(0001) NbAu4 surface (R-3m), thickness t = 11.9 Å
functional: r²SCAN
DOS within ~0.2 eV of EF: 0.469 states/eV per atom

IrRh3 (Pmmm)
functional: HSE06
DOS within ~0.2 eV of EF: 0.919 states/eV per atom
mean Fermi speed: 5.808 10⁵ m/s

(100) TiNb4Ge3 surface (I4/mcm), thickness t = 10.1 Å
functional: r²SCAN
DOS within ~0.2 eV of EF: 0.816 states/eV per atom

CoNiCu2 (P3m1)
functional: HSE06
DOS within ~0.2 eV of EF: 0.345 states/eV per atom
spin polarisation of the electronic states near the Fermi level: -33.29 %
maximum site-projected spin moment: 2.128 μ_B